Computed values

With r²SCAN+SOC, we obtain for In2PSb (#156) a ΔHf of -0.24 eV/atom. With PET-OMat-S (machine-learned potential), we obtain for Cd4Pd2GaAl intermetallic (#187) an average volume per atom of 19.1 Å³/atom. With GGA-PBEsol, we obtain for Cu2SiSe3 (Cc) an average volume per atom of 20.3 Å³/atom. Calculations on the barium platinum silicide BaPt3Si (#129) with HSE yield a computed bandgap energy of 0.00 eV. With r²SCAN, we obtain for InGa2 intermetallic (#139) (remark: doubtful: the k-mesh, or the interpolation on it, may be too coarse) a cell parameter a of 3.141 Å and a lattice constant c of 12.60 Å. With HISS, we obtain for Sc2CdGa2 intermetallic (#127) a computed bandgap energy of 0.00 eV. Calculations on GeLi4S6Si (#8) (+1.5% equibiaxial strain in (001)) with PET-MAD-S 1.6 (machine-learned potential) yield an energy relative to the unstrained structure of 2.224 meV per atom and a mean in-plane stress (negative in compression) of 1.146 GPa. Calculations on Ge2Si3Sn2 (#160) with SevenNet-l3i5 (machine-learned potential) yield a Hill shear modulus of 25.87 GPa, a Young's modulus (Voigt–Reuss–Hill average) of 68.20 GPa, an elastic stiffness constant C11 of 101.5 GPa, an elastic stiffness constant C12 of 46.19 GPa, an elastic stiffness constant C13 of 40.51 GPa and an elastic stiffness constant C33 of 104.8 GPa. With r²SCAN, we obtain for As3Hf2Mg2Pt4Sb (#5) a cell parameter a of 8.690 Å, a lattice parameter b of 12.39 Å, a lattice constant c of 6.125 Å, a density of 10.81 g/cm³, a mean NN distance of 2.650 Å and a ∠(a, c) of the conventional cell of 134.4 degrees. Calculations on the lanthanum molybdenum oxide LaMoO4 (#15) with r²SCAN yield a cell parameter a of 7.200 Å, a lattice parameter b of 11.55 Å, a lattice constant c of 5.153 Å, a density of 6.025 g/cm³, a mean NN distance of 1.961 Å and a ∠(a, c) of the conventional cell of 129.8 degrees. With HSE, we obtain for stillwellite-type BO5PPb (+1.2% equibiaxial strain in (10-10)) a computed direct gap Eg,dir of 6.072 eV and a median of the energy distribution of optical transitions of 11.63 eV. With r²SCAN, we obtain for Ir7Hg intermetallic (#225) an incompressibility of 325 GPa.